DFT results

AlAs4GaIn2 (Cm) was studied in LAK (remark: doubtful: it includes the strain energy of another functional's geometry), where its ΔE_f equals -0.45 eV per atom. Within PET-OMat-S (machine-learned potential), Ir2TaV (P4/mmm) (m/n superlattice, m = 2, n = 2) is found to have a ΔE_f of -0.54 eV per atom. Within LDA, Al4PtRh2 (R-3m) (remark: doubtful: it includes the strain energy of another functional's geometry) is found to have a ΔE_f of -0.95 eV per atom. Within RPA@r²SCAN, WPt2 (Immm) is found to have a ΔE_f of -0.36 eV per atom. Within r²SCAN, As4GeSnZn2 (I-4) (m/n superlattice, m = 1, n = 1) (remark: doubtful: a label or description may not fit the structure that was computed) is found to have a ΔE_f of -0.24 eV per atom. Within HSE06, AlAsRb (C2/m) is found to have a ΔE_f of -0.53 eV per atom. Within MACE-MPA-0 (machine-learned potential), AgAuLi2P4 (P1) (m/n superlattice, m = 2, n = 2) is found to have a ΔE_f of -0.28 eV per atom. AlB2 (P6/mmm) was studied in PET-OMAD-S (machine-learned potential), where its ΔE_f equals -0.04 eV per atom. Experiment gives it a formation enthalpy of -0.231 eV/atom (298 K). Within LAK, CeS4Zr (P4/mmm) (m/n superlattice, m = 1, n = 1) is found to have a ΔE_f of -1.80 eV per atom. MgMnSe2 (P4/mmm) (m/n superlattice, m = 1, n = 1) was studied in PBEsol (remark: not the ground state), where its ΔE_f equals -0.74 eV per atom. Mo2AsP (Pmm2) (2 + 2 superlattice) was studied in MACE-MPA-0 (machine-learned potential), where its ΔE_f equals -0.42 eV per atom. MoAsP (Pmc21) (1 + 1 superlattice) was studied in HSE06, where its ΔE_f equals -0.43 eV per atom. Ge2PoSSn2Te2 (Fmm2) (m/n superlattice, m = 1, n = 1) was studied in LAK (remark: doubtful: it includes the strain energy of another functional's geometry), where its ΔE_f equals -0.03 eV per atom. CPY10 (R-3m) (m/n superlattice, m = 1, n = 1) was studied in SevenNet-0 (machine-learned potential), where its ΔE_f equals -0.30 eV per atom. purple plague (Al2Au) was studied in SevenNet-0 (machine-learned potential), where its ΔE_f equals -0.45 eV per atom. As measured, Al2Au (Fm-3m) has a formation enthalpy of -30.2 kcal/mol (298 K). MoN2Ta2W (P21/m) (m/n superlattice, m = 2, n = 2) was studied in mBEEF (remark: doubtful: it includes the strain energy of another functional's geometry), where its ΔE_f equals -0.73 eV per atom. CuTi2Zn3 (R-3m) was studied in LDA (remark: doubtful: it includes the strain energy of another functional's geometry), where its ΔE_f equals -0.17 eV per atom. Within PBEsol, CHfNbS (P-6m2) is found to have a ΔE_f of -1.21 eV per atom. Within PBEsol, Hf2Ta2WRu (Pmm2) (2 + 2 superlattice) is found to have a ΔE_f of -0.17 eV per atom. Within BEEF-vdW, Ir5Ti6W (Cmmm) (remark: doubtful: it includes the strain energy of another functional's geometry) is found to have a ΔE_f of -0.74 eV per atom. Within r²SCAN+rVV10, Cu2Ni3Pt3Rh2Ta2 (R3m) (m/n superlattice, m = 1, n = 1) (remark: doubtful: it includes the strain energy of another functional's geometry) is found to have a ΔE_f of -0.16 eV per atom. Within SCAN, B2VW (Imm2) (remark: doubtful: it includes the strain energy of another functional's geometry) is found to have a ΔE_f of 0.10 eV per atom. MgSb4Sn2Zn (I-4) (m/n superlattice, m = 3, n = 3) was studied in LDA (remark: doubtful: it includes the strain energy of another functional's geometry), where its ΔE_f equals -0.05 eV per atom. Within LDA, MgSb2Sn (I-42d) (remark: doubtful: it includes the strain energy of another functional's geometry) is found to have a ΔE_f of -0.11 eV per atom.